1. CuRu2Y3 (P4/mmm, tetragonal): r2SCAN meta-GGA elastic constant (C11) 182 GPa, elastic constant (C12) 42.8 GPa, elastic constant (C13) 70.7 GPa, elastic constant (C33) 138 GPa, elastic constant (C44) 38.4 GPa, elastic constant (C66) 33.2 GPa
2. Zn5Cu (Amm2, orthorhombic): r2SCAN meta-GGA elastic constant (C11) 193 GPa, elastic constant (C12) 79.1 GPa, elastic constant (C13) 73.3 GPa, elastic constant (C22) 158 GPa, elastic constant (C23) 72.7 GPa, elastic constant (C33) 167 GPa
3. FeMnCuTe3 (P21/m, monoclinic): r2SCAN+rVV10 elastic constant (C11) 33.4 GPa, elastic constant (C12) 19.4 GPa, elastic constant (C13) 15.2 GPa, elastic constant (C22) 60.3 GPa, elastic constant (C23) 17.5 GPa, elastic constant (C33) 57.3 GPa
4. IrLu6O12 (R-3, rhombohedral): r2SCAN meta-GGA elastic constant (C11) 258 GPa, elastic constant (C12) 134 GPa, elastic constant (C13) 105 GPa, elastic constant (C33) 277 GPa, elastic constant (C44) 84.2 GPa, elastic constant (C14) -9.2 GPa
5. PbBa2F8 (Cm, monoclinic): r2SCAN meta-GGA elastic constant (C46) -2.1 GPa
6. KNa(O2)3 (P-1): r2SCAN meta-GGA elastic constant (C11) 30.8 GPa, elastic constant (C12) 27.0 GPa, elastic constant (C13) 12.6 GPa, elastic constant (C22) 36.2 GPa, elastic constant (C23) 13.4 GPa, elastic constant (C33) 57.2 GPa
7. C12H17NO4 (C2/c, monoclinic): r2SCAN+rVV10 elastic constant (C11) 18.1 GPa, elastic constant (C12) 8.9 GPa, elastic constant (C13) 5.8 GPa, elastic constant (C22) 26.8 GPa, elastic constant (C23) 33.6 GPa, elastic constant (C33) 99.0 GPa
8. CuTh2(PO4)3 (C2/c): r2SCAN meta-GGA elastic constant (C46) -6.4 GPa
9. Ga4SrO7 (C2/c, monoclinic): r2SCAN meta-GGA elastic constant (C44) 43.1 GPa, elastic constant (C55) 36.8 GPa, elastic constant (C66) 21.4 GPa, elastic constant (C15) 7.7 GPa, elastic constant (C25) 3.8 GPa, elastic constant (C35) -4.6 GPa
10. La2BaSe4 (Cmcm, orthorhombic): r2SCAN+rVV10 elastic constant (C11) 94.2 GPa, elastic constant (C12) 37.2 GPa, elastic constant (C13) 30.9 GPa, elastic constant (C22) 74.0 GPa, elastic constant (C23) 42.5 GPa, elastic constant (C33) 68.7 GPa
11. Ga5NbTi6 (Immm, orthorhombic): r2SCAN meta-GGA (remark: elastically unstable) elastic constant (C11) 232 GPa, elastic constant (C12) 117 GPa, elastic constant (C13) 53.9 GPa, elastic constant (C22) 149 GPa, elastic constant (C23) 111 GPa, elastic constant (C33) 220 GPa
12. Rh6Ni2V (C2/m, monoclinic): r2SCAN meta-GGA elastic constant (C11) 412 GPa, elastic constant (C12) 197 GPa, elastic constant (C13) 137 GPa, elastic constant (C22) 351 GPa, elastic constant (C23) 189 GPa, elastic constant (C33) 426 GPa
13. La2Ni4GeAs3 (P-4m2): r2SCAN meta-GGA elastic constant (C11) 196 GPa, elastic constant (C12) 80.5 GPa, elastic constant (C13) 93.9 GPa, elastic constant (C33) 186 GPa, elastic constant (C44) 70.4 GPa, elastic constant (C66) 50.4 GPa
14. Ga4Zn2Sr3 (C2/m, monoclinic): r2SCAN meta-GGA elastic constant (C44) 33.5 GPa, elastic constant (C55) 16.2 GPa, elastic constant (C66) 32.6 GPa, elastic constant (C15) -17.1 GPa, elastic constant (C25) 8.8 GPa, elastic constant (C35) -10.6 GPa
15. Mg6CrS8 (Fm-3m): r2SCAN meta-GGA elastic constant (C11) 136 GPa, elastic constant (C12) 38.7 GPa, elastic constant (C44) 15.9 GPa
16. Ga3Ir2Mg2 (C2/m, monoclinic): r2SCAN meta-GGA elastic constant (C11) 141 GPa, elastic constant (C12) 73.7 GPa, elastic constant (C13) 61.2 GPa, elastic constant (C22) 163 GPa, elastic constant (C23) 108 GPa, elastic constant (C33) 181 GPa
17. LaCaSrSbO6 (P-1, triclinic): r2SCAN meta-GGA elastic constant (C45) -6.0 GPa, elastic constant (C46) 6.2 GPa, elastic constant (C56) -4.5 GPa
18. CaAgZn2 (Cmcm): r2SCAN meta-GGA elastic constant (C44) 20.7 GPa, elastic constant (C55) 27.3 GPa, elastic constant (C66) 15.1 GPa
19. VRhPtZn (P4mm): r2SCAN meta-GGA elastic constant (C11) 382 GPa, elastic constant (C12) 90.0 GPa, elastic constant (C13) 164 GPa, elastic constant (C33) 289 GPa, elastic constant (C44) 116 GPa, elastic constant (C66) 73.1 GPa
20. lanthanum ytterbium oxide (LaYbO3) (Pnma, orthorhombic): r2SCAN meta-GGA elastic constant (C11) 258 GPa, elastic constant (C12) 104 GPa, elastic constant (C13) 118 GPa, elastic constant (C22) 205 GPa, elastic constant (C23) 104 GPa, elastic constant (C33) 257 GPa
21. BaCaGa4 (Imm2): r2SCAN meta-GGA elastic constant (C11) 87.7 GPa, elastic constant (C12) 24.3 GPa, elastic constant (C13) 26.5 GPa, elastic constant (C22) 89.3 GPa, elastic constant (C23) 28.6 GPa, elastic constant (C33) 73.0 GPa
22. InLa4 (I4/m, tetragonal): r2SCAN meta-GGA elastic constant (C16) -3.7 GPa
23. AlFeCu2Sr2O7 (Ima2, orthorhombic): r2SCAN+U elastic constant (C44) 53.2 GPa, elastic constant (C55) 45.5 GPa, elastic constant (C66) 45.0 GPa
24. PtCaSr2 (Pnma, orthorhombic): r2SCAN meta-GGA elastic constant (C11) 55.8 GPa, elastic constant (C12) 19.8 GPa, elastic constant (C13) 21.0 GPa, elastic constant (C22) 35.5 GPa, elastic constant (C23) 12.1 GPa, elastic constant (C33) 47.6 GPa
25. MgNaBO3 (C2/c, monoclinic): r2SCAN meta-GGA elastic constant (C44) 3.3 GPa, elastic constant (C55) 41.2 GPa, elastic constant (C66) 102 GPa, elastic constant (C15) -30.8 GPa, elastic constant (C25) -4.4 GPa, elastic constant (C35) -31.6 GPa
26. GaMgAgSe3 (Cm, monoclinic): r2SCAN+rVV10 elastic constant (C11) 86.9 GPa, elastic constant (C12) 34.4 GPa, elastic constant (C13) 46.3 GPa, elastic constant (C22) 79.9 GPa, elastic constant (C23) 44.8 GPa, elastic constant (C33) 86.2 GPa
27. ordered Ta0.5Nb0.5ON (C2/m, monoclinic): r2SCAN meta-GGA elastic constant (C44) 53.3 GPa, elastic constant (C55) 52.0 GPa, elastic constant (C66) 60.5 GPa, elastic constant (C15) -2.3 GPa, elastic constant (C25) -6.7 GPa, elastic constant (C35) -16.1 GPa
28. Cr7P6O24 (P-1, triclinic): r2SCAN+U elastic constant (C24) -4.2 GPa, elastic constant (C25) 0.9 GPa, elastic constant (C26) -16.2 GPa, elastic constant (C34) -10.4 GPa, elastic constant (C35) -11.3 GPa, elastic constant (C36) 4.8 GPa
29. Hf2ZrNi2Rh2As4 (Pm): r2SCAN meta-GGA elastic constant (C46) 2.7 GPa
30. PtCo3Sc4 (Pmmm, orthorhombic): r2SCAN meta-GGA elastic constant (C44) 67.5 GPa, elastic constant (C55) 66.2 GPa, elastic constant (C66) 66.2 GPa
31. SrCaSiO4 (P21/m): r2SCAN meta-GGA elastic constant (C44) 27.5 GPa, elastic constant (C55) 52.8 GPa, elastic constant (C66) 16.9 GPa, elastic constant (C15) -32.5 GPa, elastic constant (C25) -2.3 GPa, elastic constant (C35) -5.1 GPa
32. VSb3Se8 (R-3m, rhombohedral): r2SCAN+rVV10 elastic constant (C11) 113 GPa, elastic constant (C12) 32.7 GPa, elastic constant (C13) 12.2 GPa, elastic constant (C33) 32.5 GPa, elastic constant (C44) 10.2 GPa, elastic constant (C14) 3.6 GPa